First-principles data

When MgPbSn2Se4 (P2/m) is calculated with DFT-HSE06, the enthalpy of formation is -0.65 eV per atom.
When SrMgCu2As2 (P-3m1) is calculated with rMS-RPBEl, the enthalpy of formation is -0.59 eV per atom.
We ran DFT-HSE06 on WAgCoCu (F-43m) (remark: doubtful: it includes the strain energy of another functional's geometry) and found that its enthalpy of formation is 0.68 eV per atom.
When ordered TiS0.2Se1.6Te0.2 (P3m1) is calculated with rev-vdW-DF2, the enthalpy of formation is -1.14 eV per atom.
We ran r2SCAN+SOC on TiPo (P63/mmc) and found that its enthalpy of formation is 0.07 eV per atom.
We ran DFT (LDA) on AgInVF6 (F-43m) and found that its enthalpy of formation is -2.27 eV per atom.
When SnPt2S3Se3 (P3m1) is calculated with SevenNet-l3i5 (machine-learned potential) (remark: doubtful: it includes the strain energy of another functional's geometry), the enthalpy of formation is -0.33 eV per atom.
We ran DFT-PBEsol on ordered AgAl0.5Ga0.5Se2 (I-4) and found that its enthalpy of formation is -0.49 eV per atom.
We ran DFT-PBEsol on NbTa2Ge2Si4 (Fmm2) and found that its enthalpy of formation is -0.44 eV per atom.
We ran DFT-PBEsol on Ba2Au4InSi3 (P-4m2) and found that its enthalpy of formation is -0.52 eV per atom.
We ran PBEsol+D3(BJ) on GeBiTe3 (R-3) and found that its enthalpy of formation is -0.13 eV per atom.
We ran TM on TiAgBr6 (P-1) (remark: doubtful: it includes the strain energy of another functional's geometry) and found that its enthalpy of formation is -0.92 eV per atom.
We ran LAK on Li2AgIn (F-43m) (remark: doubtful: it includes the strain energy of another functional's geometry) and found that its enthalpy of formation is -0.25 eV per atom.
When Ga4Al3Sb4As3 (R3m) is calculated with PET-OMAD-S (machine-learned potential), the enthalpy of formation is -0.21 eV per atom.
We ran DFT-r2SCAN on CaCuTe2 (P4/mmm) and found that its enthalpy of formation is -0.69 eV per atom.
When MnCoP (P4/nmm) is calculated with RPA@PBEsol (remark: doubtful: it includes the strain energy of another functional's geometry), the enthalpy of formation is -0.49 eV per atom.
When ordered FeCo2In0.75Ga0.25 (Pm-3m) is calculated with DFT-PBEsol, the enthalpy of formation is 0.01 eV per atom.
We ran PET-OMat-S (machine-learned potential) on SnCd3Se4 (I4/mmm) and found that its enthalpy of formation is -0.47 eV per atom.
We ran TM on CrPd2Rh (P4/mmm) (remark: doubtful: it includes the strain energy of another functional's geometry) and found that its enthalpy of formation is 0.00 eV per atom.
We ran DFT-r2SCAN on Pt5NiGe3 (Amm2) and found that its enthalpy of formation is -0.37 eV per atom.
We ran N12 on ordered Hg0.5Zn0.5S0.5Se0.5 (Cm) (remark: doubtful: it includes the strain energy of another functional's geometry) and found that its enthalpy of formation is -0.38 eV per atom.
When perovskite YGaO3 (Pnma) is calculated with DFT-PBEsol, the enthalpy of formation is -2.85 eV per atom.
We ran DFT-PBEsol on B4PBiSb2 (Pmm2) and found that its enthalpy of formation is 0.39 eV per atom.
We ran DFT-r2SCAN on CoNiCu (P3m1) and found that its enthalpy of formation is 0.06 eV per atom.